Calculated properties

DFT-PBEsol run on hexagonal zinc(II) sulfide (space group #186), wurtzite structure, in tension along [0001], other stresses relaxed finished: true tensile stress at 14.1% strain = 13.4 GPa, true tensile stress at 14.6% strain = 13.3 GPa, true tensile stress at 15% strain = 13.2 GPa, true tensile stress at 15.6% strain = 13.1 GPa, true tensile stress at 16.2% strain = 12.7 GPa, true tensile stress at 17.5% strain = 11.3 GPa
DFT-PBEsol run on cubic calcia (space group #225), in tension along [111], other stresses relaxed finished: true tensile stress at 1% strain = 1.92 GPa, true tensile stress at 2.5% strain = 4.88 GPa, true tensile stress at 5% strain = 9.92 GPa, true tensile stress at 7.5% strain = 15.0 GPa, true tensile stress at 10% strain = 20.1 GPa, true tensile stress at 12.5% strain = 25.0 GPa